r²SCAN+rVV10 run on NpPbBr₆ [C2/m] finished: hole mass (at 3° from [101]) = 0.65 m_e, hole mass (along b) = 4.4 m_e, hole mass (at 2° from [10−1]) = 9.5 m_e